Compound  Space group  Theory  Result
LaAlN$_2$  P2$_1$/c, No. 14  r²SCAN+rVV10  E$_f$ -1.6 eV per atom
LiScGeO4  Pnma  DFT-r2SCAN  calculated band gap 4.8 eV